According to AM05, neutral Li at an interstitial site in LaYCl6 (space group P-6) (24-atom simulation cell, with respect to the elemental phases) (remark: doubtful: it includes the strain energy of another functional's geometry) has a defect formation energy of -0.1 eV.